Computed values

* FeGd<sub>3</sub>O<sub>6</sub> in Cmc2<sub>1</sub>, No. 36: r2SCAN+U E<sub>form</sub> -3.30 eV atom⁻¹
* CuTaO3 in R-3c: r²SCAN E<sub>form</sub> -2.23 eV atom⁻¹
* 2H-TaLiS<sub>2</sub>: r2SCAN+rVV10 E<sub>form</sub> -1.47 eV atom⁻¹
* bismuth manganese trioxide (BiMnO<sub>3</sub>) in C2/c, No. 15: r²SCAN E<sub>form</sub> -1.68 eV atom⁻¹